First-principles data

We ran HSE03 on ZnK3F6 [P-1, No. 2] and found that its lowest optical phonon at the zone centre (negative if imaginary) is 41.59 cm⁻¹.